DFT results

With r2SCAN, we obtain for hexagonal Fe$_3$Ge$_2$Ho [No. 194] a K$_0$ of 114 GPa.
Calculations on SrMg11Pd [C2/m] with r2SCAN yield a K$_0$ of 41 GPa.